Simulation summary

According to r²SCAN, Ni₃Nb₂Si Laves phase has a volume per atom of 13 Å³/atom.

According to r²SCAN, PdIr₅Ta₂(111) surface [P4/mmm] has an E_vac − E_F of 4.7 eV.

According to GGA-PBEsol, Zr₅U₄C₉ [I4/mmm] has a formation energy from the elements of -0.6 eV atom⁻¹.

According to HSE, YAl3Se6 [P-31c] has a calculated minimum direct band gap of 3.71 eV.